First-principles data

At the r²SCAN level, LuGa3 (Pm-3m) shows a theoretical density of 8.84 g/cc, a signed distance to the hull of all other phases (positive above) of -25 meV atom⁻¹, a cohesive energy of the solid of 3.71 eV/atom and a DOS(E$_{F}$) of 0.41 per eV per atom.